Simulation summary

At the DFT (PBE) level, tetragonal Na$_{2}$BeSi$_{5}$ (space group I$\bar{4}$2d) shows a calculated density of 2.24 g cm⁻³, a decomposition energy (negative if stable) of 62 meV atom⁻¹ and an energy of cohesion of 3.53 eV/atom.

At the r2SCAN+U level, LuFeF6 (space group Fm-3m) shows a calculated density of 4.27 g cm⁻³ and a decomposition energy (negative if stable) of 46 meV atom⁻¹.

At the r2SCAN+U level, Na2NiPdF6 (space group Pc) shows a calculated density of 4.26 g cm⁻³ and a decomposition energy (negative if stable) of 26 meV atom⁻¹.

At the r2SCAN meta-GGA level, hexagonal KAuBi (space group P6$_{3}$/mmc) shows a calculated density of 7.22 g cm⁻³, a decomposition energy (negative if stable) of 63 meV atom⁻¹, an energy of cohesion of 2.52 eV/atom and a density of states at the Fermi level of 0.44 per eV per atom.

According to DFT (PBE), tetragonal TiCl$_{4}$ (space group I$\bar{4}$2m) (no spin) has a calculated density of 1.49 g cm⁻³ and an energy of cohesion of 3.86 eV/atom. In the lab, TiCl4 (P21/c) shows a density of 2.06 g/cm³ (solid, below melting point).

At the r2SCAN meta-GGA level, trigonal Ni$_{2}$P$_{2}$O$_{7}$ (space group P$\bar{3}$1m) shows a calculated density of 3.77 g cm⁻³ and an energy of cohesion of 5.24 eV/atom. Experiment gives Ni2P2O7 (β, C2/m) a density of 4.1698 g/cm³ (single crystal, 853 K, X-ray density, high-temperature Weissenberg X-ray).

According to DFT (PBE), trigonal MgSnF$_{4}$ (space group P3m1) has a calculated density of 2.66 g cm⁻³, a decomposition energy (negative if stable) of 75 meV atom⁻¹ and an energy of cohesion of 4.37 eV/atom.

According to r2SCAN+U, monoclinic LiGa$_{4}$VO$_{8}$ (space group C2/m) has a calculated density of 5.54 g cm⁻³ and a decomposition energy (negative if stable) of 16 meV atom⁻¹.

At the DFT (PBE) level, rhombohedral Co$_{5}$Ru$_{6}$Ga$_{9}$ (space group R$\bar{3}$m) shows a calculated density of 9.68 g cm⁻³, a decomposition energy (negative if stable) of 43 meV atom⁻¹, an energy of cohesion of 4.68 eV/atom and a density of states at the Fermi level of 0.80 per eV per atom.

According to r2SCAN+U, monoclinic CoVO(PO$_{4}$) (space group C2/c) has a calculated density of 4.15 g cm⁻³.

According to r2SCAN meta-GGA, cubic Ba$_{2}$CdUO$_{6}$ (space group Fm$\bar{3}$m) has a calculated density of 7.40 g cm⁻³, a decomposition energy (negative if stable) of 20 meV atom⁻¹ and an energy of cohesion of 5.72 eV/atom.

According to r2SCAN meta-GGA, triclinic TcAsP$_{3}$ (space group P$\bar{1}$) has a calculated density of 5.27 g cm⁻³, a decomposition energy (negative if stable) of 8 meV atom⁻¹ and an energy of cohesion of 4.27 eV/atom.

According to r2SCAN+rVV10, tetragonal Cr$_{2}$ReO$_{6}$ (space group P4$_{2}$/mnm) has a calculated density of 7.03 g cm⁻³, a decomposition energy (negative if stable) of -3 meV atom⁻¹ and an energy of cohesion of 5.80 eV/atom.

According to r2SCAN+rVV10, CuSe2Cl (space group P21) has a calculated density of 4.37 g cm⁻³ and an energy of cohesion of 3.07 eV/atom.

According to r2SCAN meta-GGA, ZnPdF6 (space group R-3) has a calculated density of 4.91 g cm⁻³, a decomposition energy (negative if stable) of -79 meV atom⁻¹ and an energy of cohesion of 3.26 eV/atom. In experiments on it, the density is 4.9 g/cm³ (LiSbF6 type, X-ray).

According to r2SCAN meta-GGA, orthorhombic KCuO$_{2}$ (space group Cmcm) has a calculated density of 3.24 g cm⁻³, a decomposition energy (negative if stable) of -95 meV atom⁻¹ and an energy of cohesion of 3.77 eV/atom.

According to r2SCAN meta-GGA, tetragonal Ti$_{5}$MoSb$_{2}$ (space group I4/mcm) has a calculated density of 6.63 g cm⁻³, a decomposition energy (negative if stable) of 63 meV atom⁻¹, an energy of cohesion of 4.65 eV/atom and a density of states at the Fermi level of 0.64 per eV per atom.

According to r2SCAN meta-GGA, cubic PdCr$_{2}$Se$_{4}$ (space group Fd$\bar{3}$m) has a calculated density of 6.03 g cm⁻³, a decomposition energy (negative if stable) of 72 meV atom⁻¹, an energy of cohesion of 3.66 eV/atom and a density of states at the Fermi level of 0.45 per eV per atom.

According to r2SCAN meta-GGA, orthorhombic HfMn$_{2}$Pt$_{3}$Sb$_{3}$ (space group Imm2) has a calculated density of 11.01 g cm⁻³, a decomposition energy (negative if stable) of -14 meV atom⁻¹, an energy of cohesion of 4.92 eV/atom and a density of states at the Fermi level of 0.18 per eV per atom.

According to r2SCAN+rVV10, CuAlS2 (space group P-4m2) has a calculated density of 3.54 g cm⁻³, a decomposition energy (negative if stable) of 12 meV atom⁻¹ and an energy of cohesion of 4.46 eV/atom. Measurements on CuAlS2 (chalcopyrite, I-42d) find a density of 3.47 g/cm³.

At the r2SCAN meta-GGA level, triclinic NaPbFe$_{2}$O$_{6}$ (space group P1) shows a calculated density of 6.26 g cm⁻³, a decomposition energy (negative if stable) of 70 meV atom⁻¹ and an energy of cohesion of 4.41 eV/atom.

According to DFT (PBE), tetragonal ScV$_{2}$Si$_{2}$ (space group I4/mmm) has a calculated density of 4.35 g cm⁻³, a decomposition energy (negative if stable) of 99 meV atom⁻¹, an energy of cohesion of 5.39 eV/atom and a density of states at the Fermi level of 0.44 per eV per atom.

At the r2SCAN+rVV10 level, tetragonal BaCuSi$_{2}$O$_{6}$ (space group P4/mmm) shows a calculated density of 4.18 g cm⁻³ and an energy of cohesion of 6.02 eV/atom.

At the r2SCAN+D3 level, Sc2S2ICl (space group Pmm2) shows a calculated density of 3.35 g cm⁻³ and a decomposition energy (negative if stable) of 4 meV atom⁻¹.

At the r2SCAN meta-GGA level, orthorhombic ZrTcP (space group Pnma) shows a calculated density of 7.80 g cm⁻³, an energy of cohesion of 6.20 eV/atom and a density of states at the Fermi level of 0.427 per eV per atom.

According to r2SCAN+U, orthorhombic CrSbO$_{3}$ (space group Pnma) has a calculated density of 6.46 g cm⁻³ and a decomposition energy (negative if stable) of 198 meV atom⁻¹.

According to r2SCAN+rVV10, monoclinic BiCmBr$_{6}$ (space group P2$_{1}$/m) has a calculated density of 6.59 g cm⁻³, a decomposition energy (negative if stable) of 9 meV atom⁻¹ and an energy of cohesion of 3.37 eV/atom.

At the r2SCAN meta-GGA level, cubic Tm$_{6}$TlIn (space group Fm$\bar{3}$m) shows a calculated density of 10.26 g cm⁻³ and a density of states at the Fermi level of 0.76 per eV per atom.

According to r2SCAN meta-GGA, monoclinic AgAuF$_{4}$ (space group C2/m) has a calculated density of 6.93 g cm⁻³, a decomposition energy (negative if stable) of 16 meV atom⁻¹ and an energy of cohesion of 2.91 eV/atom.

According to DFT (PBE), tetragonal YCuAl$_{3}$ (space group I4mm) has a calculated density of 4.23 g cm⁻³, a decomposition energy (negative if stable) of -6 meV atom⁻¹, an energy of cohesion of 4.05 eV/atom and a density of states at the Fermi level of 0.27 per eV per atom.

At the r2SCAN+rVV10 level, beta-K$_{2}$AgF$_{4}$ shows a calculated density of 3.69 g cm⁻³, a decomposition energy (negative if stable) of -6 meV atom⁻¹ and an energy of cohesion of 3.55 eV/atom.

According to r2SCAN meta-GGA, Sr2BeCrN4 (space group I-4) has a calculated density of 4.64 g cm⁻³ and an energy of cohesion of 4.65 eV/atom.